First-principles data

crystal; space group; case; functional; energy relative to the unstrained cell [meV/atom]; mean in-plane stress, positive in tension [GPa]
rock-salt SnSe; Fm-3m; +0.75% biaxial strain in the (111) plane; HSE06; 0.737; 0.583